* Sb1 Se3 Y1 in Pnma, #62: HSE06+D3 calculated min. direct gap 1.37 eV, calculated band gap with SOC 1.23 eV, theoretical density 5.51 g/cm^3, E_hull (compound itself excluded from the hull) 55 meV per atom
* Sr3AlHO4 in I4/mcm: HSE06 hybrid DFT calculated min. direct gap 6.06 eV
* Ga2 Se2 Te1 in I41md, #109: HSE06 hybrid DFT calculated min. direct gap 2.66 eV
* B1 Mg3 N3 in P63/mmc, #194: PBE0 calculated min. direct gap 3.30 eV, theoretical density 2.41 g/cm^3, E_hull (compound itself excluded from the hull) 36 meV per atom [experimental value: density 2.4 g/cm³ (hexagonal, Mg3BN3(I), low-pressure phase, calculated from lattice parameters)]
* In4GeAs2Te in I-42m: HSE06 hybrid DFT calculated min. direct gap 0.33 eV, calculated band gap with SOC 0.16 eV
* wurtzite-derived CdGeN2: HSE06 hybrid DFT calculated min. direct gap 2.24 eV
* Ge1 O5 Sn3 in P21, #4: HSE06 hybrid DFT calculated min. direct gap 2.64 eV, calculated band gap with SOC 2.30 eV
* B1 Li1 S2 in I-42d, #122: HSE06 hybrid DFT calculated min. direct gap 3.36 eV, theoretical density 2.33 g/cm^3, E_hull (compound itself excluded from the hull) 9 meV per atom